With MACE-MPA-0 (machine-learned potential), we obtain for Ag2Sb2MnTe6 (space group C2/m) (remark: without LO-TO splitting) a highest phonon wavenumber at q = 0 (without LO–TO splitting) of 177 cm⁻¹.
With MACE-MPA-0 (machine-learned potential), we obtain for N1 P1 V3 (space group I4/mcm) (remark: without LO-TO splitting) a highest phonon wavenumber at q = 0 (without LO–TO splitting) of 593 cm⁻¹.
With rVV10, we obtain for Al1 Ni1 Pt1 Ru1 (space group F-43m) (remark: without LO-TO splitting) a highest phonon wavenumber at q = 0 (without LO–TO splitting) of 250 cm⁻¹.
With PET-MAD-S 1.6 (machine-learned potential), we obtain for Cs2PdCdBr6 (space group I4/mmm) (remark: without LO-TO splitting) a highest phonon wavenumber at q = 0 (without LO–TO splitting) of 230 cm⁻¹.
Calculations on Al1 Ge1 Mn2 Rh2 Ti2 (space group P-4m2) with PET-OMat-S (machine-learned potential) (remark: without LO-TO splitting) yield a highest phonon wavenumber at q = 0 (without LO–TO splitting) of 361 cm⁻¹.
Calculations on H16 O4 P2 Si6 (space group P-1) with rVV10 (remark: without LO-TO splitting) yield a highest phonon wavenumber at q = 0 (without LO–TO splitting) of 3149 cm⁻¹.
Calculations on KSrSiO3F (space group P-6m2) (on the lattice of KSrCO3F) with PBEsol (remark: without LO-TO splitting) yield a highest phonon wavenumber at q = 0 (without LO–TO splitting) of 1182 cm⁻¹.
With PET-OMat-S (machine-learned potential), we obtain for Ni2 Pt1 Ti1 (space group P4/mmm) (remark: without LO-TO splitting) a highest phonon wavenumber at q = 0 (without LO–TO splitting) of 232 cm⁻¹.
Calculations on O6 Sc1 Ta1 Zr1 (space group P-31c) with PBEsol (remark: without LO-TO splitting) yield a highest phonon wavenumber at q = 0 (without LO–TO splitting) of 740 cm⁻¹.
With EAM (force field), we obtain for Al3 Mo5 (space group Imm2) (remark: doubtful: it relaxed to a cell whose proportions differ from the given one's by over 8%; without LO-TO splitting) a highest phonon wavenumber at q = 0 (without LO–TO splitting) of 306 cm⁻¹.
Calculations on Al1 Hf1 Ti1 (space group P63/mmc) with PBEsol (remark: without LO-TO splitting) yield a highest phonon wavenumber at q = 0 (without LO–TO splitting) of 320 cm⁻¹.
With PBEsol, we obtain for F6 Ge1 Li1 Rb1 (space group P312) (remark: without LO-TO splitting) a highest phonon wavenumber at q = 0 (without LO–TO splitting) of 584 cm⁻¹.
Calculations on MgCdBe2Se4 (space group P3m1) with PBEsol (remark: without LO-TO splitting) yield a highest phonon wavenumber at q = 0 (without LO–TO splitting) of 539 cm⁻¹.
With WC, we obtain for Br6 Cd1 Si1 (space group R-3) (remark: without LO-TO splitting) a highest phonon wavenumber at q = 0 (without LO–TO splitting) of 313 cm⁻¹.
With LDA, we obtain for HgF (space group I4/mmm) (at 1.5 GPa) (remark: without LO-TO splitting) a highest phonon wavenumber at q = 0 (without LO–TO splitting) of 341 cm⁻¹.
With SG4, we obtain for Ca8 Cu1 (space group Fm-3m) (remark: without LO-TO splitting) a highest phonon wavenumber at q = 0 (without LO–TO splitting) of 192 cm⁻¹.